DFT results

Formula; Case; Method; Remark; log rate (base 10, s⁻¹ per free site) with the gas at 1 Torr as the initial state, at 100 °C; log rate (base 10, s⁻¹ per free site) with the gas at 1 Torr as the initial state, at 200 °C; log rate (base 10, s⁻¹ per free site) with the gas at 1 Torr as the initial state, at 300 °C; log rate (base 10, s⁻¹ per free site) with the gas at 1 Torr as the initial state, at 400 °C; Base-10 logarithm of the rate constant (s⁻¹) at 100 °C, with the adsorbed state as the initial state; Base-10 logarithm of the rate constant (s⁻¹) at 200 °C, with the adsorbed state as the initial state
OH-terminated α-cristobalite SiO2(101), 4.9 single SiOH/nm²; "reaction O-SiH2(NEt2)* + O3 → O-SiH(NEt2)(OOOH)* (oxidant's insertion; following O-H* + SiH2(NEt2)2 → O-SiH2(NEt2)* + HNEt2; the grafted Si is bonded to one O of the surface), surface cell area 1.63 nm²"; transition-state theory on r2SCAN+rVV10; "not checked against measurements; a lower path may exist; one determinant describes ozone poorly"; 3.6; 3.3; 3.1; 3.0; 8.4; 9.4